DFT results

[DFT (r2SCAN)] AuPY2 (#63): D_calc = 7.12 g/cm^3, energy above the convex hull of competing phases = 39 meV per atom, energy of cohesion = 5.14 eV atom⁻¹, D(EF) = 0.40 per eV per atom